Crystal; Space group; Functional; Directionally averaged lattice thermal conductivity κl at 300 K from the phonon BTE with PBEsol force constants [W m-1 K-1]
Ag1 Se2 Y1; P3m1, no. 156; Boltzmann equation in PBEsol; 1.02